Simulation summary

When the reaction CF3C2H4SH → C3H4F3S* + H* (by C-H scission) on bare Ru(0001) (1.01 nm² cell) is calculated with rev-vdW-DF2//r2SCAN+rVV10 (remark: not checked against measurements), the adsorbed-product state energy with respect to the isolated reactants (with annealing of the surface) is -1.93 eV.
When the isolated neutral Y–Hg diatomic system (lowest unrestricted SCF solution located) is calculated with scalar-relativistic r2SCAN, the ⟨S²⟩ at 0.8 Å is 0.77, the ⟨S²⟩ at 0.9 Å is 0.76, the ⟨S²⟩ at 1 Å is 0.76, the ⟨S²⟩ at 1.1 Å is 0.76, the ⟨S²⟩ at 1.2 Å is 3.76 and the ⟨S²⟩ at 1.3 Å is 3.76.